With r2SCAN, we obtain for Zr2GaSb [P21/m] an imaginary part of the dielectric constant due to interband transitions at 0.5 eV of 57, an imaginary part of the dielectric constant due to interband transitions at 0.75 eV of 44, an imaginary part of the dielectric constant due to interband transitions at 1 eV of 32, an imaginary part of the dielectric constant due to interband transitions at 1.25 eV of 24, an imaginary part of the dielectric constant due to interband transitions at 1.5 eV of 23 and an imaginary part of the dielectric constant due to interband transitions at 2 eV of 19.

With r2SCAN, we obtain for tetragonal AuCuPt [I4mm, no. 107] an imaginary part of the dielectric constant due to interband transitions at 3 eV of 11 and an imaginary part of the dielectric constant due to interband transitions at 5 eV of 5.9.

With r2SCAN, we obtain for FeCoGe₄ [I4/mcm, No. 140] an imaginary part of the dielectric constant due to interband transitions at 3 eV of 23 and an imaginary part of the dielectric constant due to interband transitions at 5 eV of 15.

Calculations on hexagonal Cr<sub>2</sub>VB<sub>6</sub> [P6/mmm, no. 191] with r2SCAN yield an imaginary part of the dielectric constant due to interband transitions at 3 eV of 13 and an imaginary part of the dielectric constant due to interband transitions at 5 eV of 8.8.

Calculations on BaNiP [Cmce] with r2SCAN yield an imaginary part of the dielectric constant due to interband transitions at 3 eV of 8.4 and an imaginary part of the dielectric constant due to interband transitions at 5 eV of 6.3.

Calculations on orthorhombic SnGa<sub>3</sub>Ba<sub>2</sub> [Fmmm, no. 69] with r2SCAN yield an imaginary part of the dielectric constant due to interband transitions at 0.5 eV of 40, an imaginary part of the dielectric constant due to interband transitions at 0.75 eV of 17, an imaginary part of the dielectric constant due to interband transitions at 1 eV of 12, an imaginary part of the dielectric constant due to interband transitions at 1.25 eV of 13, an imaginary part of the dielectric constant due to interband transitions at 1.5 eV of 22 and an imaginary part of the dielectric constant due to interband transitions at 2 eV of 16.

With r2SCAN, we obtain for orthorhombic PdTi<sub>3</sub>O [Cmcm, no. 63] an imaginary part of the dielectric constant due to interband transitions at 3 eV of 13 and an imaginary part of the dielectric constant due to interband transitions at 5 eV of 7.9.

With r2SCAN, we obtain for hexagonal Al<sub>5</sub>Ba<sub>5</sub>Si [P-6m2, no. 187] an imaginary part of the dielectric constant due to interband transitions at 0.5 eV of 20, an imaginary part of the dielectric constant due to interband transitions at 0.75 eV of 18, an imaginary part of the dielectric constant due to interband transitions at 1 eV of 29, an imaginary part of the dielectric constant due to interband transitions at 1.25 eV of 26, an imaginary part of the dielectric constant due to interband transitions at 1.5 eV of 18 and an imaginary part of the dielectric constant due to interband transitions at 2 eV of 20.